At the r²SCAN level, Cd4Hf3SnO12 (space group P-1) (ε_[001] = +1.5%, uniaxial) shows a maximum first-shell O–neighbour separation r_max of 2.400 Å and a mean transverse strain ε_trans of -0.380 %.
At the LDA level, Zn2SnSiP4 (space group I-4) shows a B_0 of 89 GPa.
According to r²SCAN, Y3Ir (space group Cmcm) has a maximum first-shell Y–neighbour separation r_max of 2.907 Å.
According to r²SCAN, Zr12ScAl5N6 (space group P-62m) has an electronic density of states near the Fermi level (within about 0.4 eV) of 0.477 states/eV per atom.
According to GGA-PBEsol, Hf2Zr2RuRh3 (space group Pm) (Amm2 order with 40% unlike pairs) has an electronic density of states near the Fermi level (within about 0.4 eV) of 0.480 states/eV per atom.
At the HSE level, Sn3SiO8 (space group C222) shows a density ρ of 5.831 g cm⁻³, a mean NN distance of 1.899 Å, an a-axis lattice constant of 5.456 Å, a unit cell dimension b of 9.746 Å, a length of lattice vector c of 5.486 Å and an average distance from the Si site to its 6 nearest neighbors of 1.830 Å.
At the PET-OMAD-S (machine-learned potential) level, NaAlSiS4 (space group I-4) shows a Voigt–Reuss–Hill shear modulus of 10.34 GPa, a modulus of elasticity (Hill average) of 27.61 GPa, an elastic stiffness coefficient c11 of 53.37 GPa, an elastic stiffness coefficient c12 of 16.37 GPa, an elastic stiffness coefficient c13 of 22.04 GPa and an elastic stiffness coefficient c33 of 30.99 GPa.
According to GGA-PBEsol, AgSn (space group P4mm) has a ΔH_f of 0.02 eV/atom.